Task: estimate the LC-ωPBE-D3(BJ)/SMD//B3LYP-D4 result for the Si(OH)2F-CH3 + H2SO5 reaction in water (Si–C bond oxidation, low-k OSG cluster model) (3 further explicit waters, etchant at 1 mol/L, its parts already together, multistep oxidation) (remark: this method missed its lab check; in ωB97M-V/SMD it lies below a neighboring minimum, so is no barrier from that side).
Answer: ΔG(separated reactants → TS1) for Si-O formation with 2 H transfers at 25 °C 58.8 kJ mol⁻¹

Task: estimate the r²SCAN-D4/SMD//B3LYP-D4 result for the aqueous oxidation of the Si-C bond of SiF3-CH2SiH3 (a cluster model of SiC or SiCO) by H2O2 (3 further explicit waters, etchant at 1 mol/L, multistep oxidation) (remark: this method missed its lab check; in ωB97M-V/SMD it lies below a neighboring minimum, so is no barrier from that side).
Answer: Gibbs energy of activation for TS1 measured from the separated reactants (Si-O formation and H transfer, 25 °C) 33.5 kJ mol⁻¹

Task: estimate the LC-ωPBE-D3(BJ)/SMD//B3LYP-D4 result for Si–H bond scission by HF2⁻(aq) in the Si(OSiH3)(SiH3)2–H cluster representing the native oxide of Si (3 further explicit waters, etchant at 1 mol/L, associative path) (remark: this method missed its lab check; no saddle was found, so a constrained structure stands in for it).
Answer: activation free energy from the separated reactants to the first transition state (Si–F bond formation) at 25 °C 34.8 kJ mol⁻¹

Task: estimate the r²SCAN-D4/SMD//B3LYP-D4 result for the HF2⁻ etching step breaking the Si-H bond of SiH-H on an edge of a ten-atom silicon cage cluster (H-capped, (100)-face-like), aqueous (3 further explicit waters, etchant at 1 mol/L, associative path) (remark: this method missed its lab check).
Answer: ΔG(separated reactants → TS1) for Si-F formation with 2 H transfers at 25 °C 63.7 kJ mol⁻¹

Q: What does r²SCAN-D4/SMD//B3LYP-D4 give for the aqueous-phase H2O2 oxidation of the Si-Si bond in a Si(OH)3-Si(SiH3)2GeH3 cluster representing SiGe (3 further explicit waters, etchant at 1 mol/L, multistep oxidation) (remark: this method missed its lab check; in ωB97M-V/SMD it lies below a neighboring minimum, so is no barrier from that side)?
A: The Gibbs energy of activation for TS1 measured from the separated reactants (Si-O formation and H transfer, 25 °C) is 55.6 kJ mol⁻¹.

Task: estimate the LC-ωPBE-D3(BJ)/SMD//B3LYP-D4 result for the aqueous cleavage of the Si-O bond of Si(CH2NH2)(OH)2-OSiH3 (a cluster model of a low-k film or a silane's monolayer) by acid hydrolysis with H3O⁺ (3 further explicit waters, etchant at 1 mol/L, associative path) (remark: this method missed its lab check; in ωB97M-V/SMD it lies below a neighboring minimum, so is no barrier from that side).
Answer: ΔG(separated reactants → TS1) for Si-O formation with 2 H transfers at 25 °C 21.0 kJ mol⁻¹ and ΔG(TS2, Si–O cleavage + H transfer) vs. separated reactants at 25 °C 24.1 kJ mol⁻¹

Task: estimate the r²SCAN-D4/SMD//B3LYP-D4 result for the wet-etch step in which aqueous HF2⁻ breaks the Ge-O bond of the GeO cluster model Ge(OH)-OGeOH (3 further explicit waters, etchant at 1 mol/L, associative path) (remark: this method missed its lab check; no saddle was found, so a constrained structure stands in for it; in ωB97M-V/SMD it lies below a neighboring minimum, so is no barrier from that side).
Answer: Gibbs energy of activation for TS1 measured from the separated reactants (Ge-F formation and H transfer, 25 °C) 19.1 kJ mol⁻¹

Task: estimate the PBE0-D3(BJ)/SMD//B3LYP-D4 result for the F⁻-induced scission of the Ge–O bond of GeF3-OSi(OH)3 (a model cluster for Ge silicate) in water (3 further explicit waters, etchant at 1 mol/L, associative path) (remark: this method missed its lab check; no saddle was found, so a constrained structure stands in for it; in ωB97M-V/SMD it lies below a neighboring minimum, so is no barrier from that side).
Answer: activation free energy from the separated reactants to the first transition state (Ge–F bond formation) at 25 °C 5.1 kJ mol⁻¹

Q: What does ωB97M-V/C-PCM//B3LYP-D4 give for Si–N bond cleavage by aqueous HF2⁻ in the silicon nitride cluster model SiF3-NHSiH3 (6 further explicit waters, etchant at 1 mol/L, associative path) (remark: this method missed its lab check; in ωB97M-V/SMD it lies below a neighboring minimum, so is no barrier from that side; the vibrations don't confirm a saddle)?
A: The activation free energy from the separated reactants to the first transition state (Si–O bond formation) at 25 °C is 41.9 kJ mol⁻¹.

Task: estimate the LC-ωPBE-D3(BJ)/SMD//B3LYP-D4 result for the aqueous cleavage of the Si-O bond of Si(SiH3)3-OH (a cluster model of silicon) by acid hydrolysis with H3O⁺ (3 further explicit waters, etchant at 1 mol/L, associative path) (remark: this method missed its lab check; no saddle was found, so a constrained structure stands in for it; in ωB97M-V/SMD it lies below a neighboring minimum, so is no barrier from that side; probably too high, as the hydronium must stay beside the bond).
Answer: activation free energy from the separated reactants to the first transition state (Si–O bond formation) at 25 °C 72.7 kJ mol⁻¹

Q: What does ωB97M-V/SMD//B3LYP-D4 give for the aqueous reaction Si(NHSiH3)2F-NHSiH3 + HF + H3PO4 (Si–N cleavage, silicon nitride cluster model) (3 further explicit waters, etchant at 1 mol/L, its parts already together, associative path) (remark: this method missed its lab check; no saddle was found, so a constrained structure stands in for it)?
A: The activation free energy from the separated reactants to the first transition state (Si–F bond formation) at 25 °C is 38.8 kJ mol⁻¹.

Q: What does r²SCAN-D4/SMD//B3LYP-D4 give for aqueous etching of the Si-Si bond of an edge SiHF-Si on a ten-atom silicon cage capped with H (a cluster model of a (100) silicon face) by neutral HF with H3O⁺ (3 further explicit waters, etchant at 1 mol/L, its parts already together, associative path) (remark: this method missed its lab check; in ωB97M-V/SMD it lies below a neighboring minimum, so is no barrier from that side)?
A: The Gibbs energy of activation for TS1 measured from the separated reactants (Si-F formation and H transfer, 25 °C) is 50.1 kJ mol⁻¹.